Calculated properties

Crystal; Theory; Remark; Result
Ru2Si deposited on Si(111), with Sb segregated at the interface; r²SCAN with HSE06 band edges; this method failed its lab check; "electron barrier 0.49 eV; hole barrier 0.63 eV"
4H-SiC with a BeO0.61N0.26 overlayer; r²SCAN with hybrid band edges; "a learned potential made the glass; this method failed a lab check: barrier for electrons"; electron barrier 1.659 eV